Calculated properties

crystal; system; functional; remark; result
Cu(P(CH3)3)Cp adsorbed on Al-terminated θ-CuAl2(001) precovered with 2.7 CH3CH(CH2)CH3 per nm²; cell cross-section 1.83 nm^2; rev-vdW-DF2; "this method missed its lab check on clean surfaces; the search may have missed a lower arrangement of the layer"; "formation energy (against Cu(P(CH3)3)Cp(g)) -1.83 eV; shift in adsorption energy vs. the clean surface (positive if weaker) -0.07 eV"
CH₃CCHC(CH₃)O adsorbed on the Al-terminated NiAl(100) surface; -; RPBE//rev-vdW-DF2; the same calculation in rev-vdW-DF2 missed its lab check; formation energy w.r.t. CH₄(g) + H₂O(g) + H₂(g) 4.35 eV
AlF2 adsorbed on Al-terminated Ni2Al3(10-11); -; r²SCAN+rVV10//rev-vdW-DF2; the same calculation in rev-vdW-DF2 missed its lab check; formation energy relative to Al(s), HF(g) and H₂(g) -3.92 eV
C₂H₅(ads) on I-precovered Ir(111) with an I areal density of 4.8 × 10^14 cm⁻²; cell cross-section 1.03 nm^2; r²SCAN+rVV10//rev-vdW-DF2; the same calculation in rev-vdW-DF2 missed its lab check on clean surfaces; "formation energy ΔEf with respect to gaseous CH₄ and H₂ 1.28 eV; shift in adsorption energy vs. the clean surface (positive if weaker) 0.51 eV"
atomic H adsorbed on Ru(10-15) precovered with 2.2 tmm per nm²; 1.35 nm² cell, tmm: trimethylenemethane; optB88-vdW//rev-vdW-DF2; "the same calculation in rev-vdW-DF2 missed its lab check on clean surfaces; the layer rearranges into a lower form than its reference; the layer has a lower arrangement that the search missed; the search may have missed a lower arrangement of the layer"; "formation energy relative to H₂(g) -0.63 eV; shift in adsorption energy vs. the clean surface (positive if weaker) -0.02 eV"
CHOH(ads) on F-precovered Rh(111) with an F areal density of 9.9 × 10^14 cm⁻²; cell cross-section 1.01 nm^2; optB88-vdW//rev-vdW-DF2; the same calculation in rev-vdW-DF2 missed its lab check on clean surfaces; "formation energy w.r.t. CH₄(g) + H₂O(g) + H₂(g) 0.63 eV; shift in adsorption energy vs. the clean surface (positive if weaker) -0.58 eV"
atomic N adsorbed on Mo(110) precovered with 1.1 PhMe per nm²; 1.75 nm² cell; rev-vdW-DF2; this method missed its lab check on clean surfaces; formation energy ΔEf with respect to gaseous NH₃ and H₂ -1.00 eV
interstitial In near the interface of amorphous Al2O3 on amorphous InGa3Zn2O8; 5.7 Å into the amorphous InGa3Zn2O8 from interface 2, bonded to 6 O at charge +3, bonded to 1 In + 3 O at charge +1, Fermi level at the VBM of amorphous InGa3Zn2O8, against tetragonal In; HSE06; "one site in one model; a hybrid's energy for a metal is a doubtful reference; not checked against measurements"; "formation energy of the +2 charge state -4.32 eV; formation energy of the +1 charge state -1.85 eV"
an S vacancy near the interface of amorphous Al2O3 on monolayer MoS2; 1.5 Å into the monolayer MoS2 from interface 1, at a site bonded to 3 Mo, Fermi level at the VBM of monolayer MoS2, against orthorhombic S8; r²SCAN+rVV10; "one site in one model; not checked against measurements"; "formation energy of the 0 charge state 3.05 eV; formation energy of the -2 charge state 6.14 eV"
F_O in amorphous Ga-Zn oxide (Ga:Zn = 1:5); EF = EC, relative to ½F₂ and ½O₂, O site with Zn neighbors at 1.82, 2.05, 2.12 and 2.18 Å in the pristine host; HISS; "a learned potential made the glass; not checked against measurements; one site in one model"; energy required to form the defect in charge state +1 -0.81 eV
Co(CO)₃ adsorbed on the Si-terminated CoSi₂(111) surface pre-covered by 5.4 N nm⁻²; cell cross-section 1.12 nm^2; optB88-vdW//rev-vdW-DF2; "the same calculation in rev-vdW-DF2 missed its lab check on clean surfaces; the surface itself rearranges; the layer has a lower arrangement that the search missed; may include a further rebuilding of the surface; the layer is metastable"; formation energy referenced to solid Co and gas-phase CH₄, H₂O and H₂ 3.48 eV
near-interfacial Fe_i defect in the SiO₂-on-Si(001) structure (model #2); 1.5 Å into the Si from interface 1, bonded to 4 O at charge +2, bonded to 6 Si at charge -2, Fermi level at the VBM of Si, against bcc Fe; HISS; "one site in one model; includes a wider rearrangement of the stack; the defect moves or rebonds away from this site; a charge may be bound only by the small cell; a hybrid's energy for a metal is a doubtful reference; not checked against measurements"; formation energy of the +1 charge state 0.32 eV
interstitial H near the interface of HfSiO4 on Si(001); 0.1 Å into the Si from interface 2, the lower (001) face of Si against HfSiO4, bonded to 1 O at charge +1, bonded to 1 Si at charge -1, Fermi level at the VBM of Si, against H2 molecules; HISS; "one site in one model; not checked against measurements"; formation energy of the +1 charge state 0.20 eV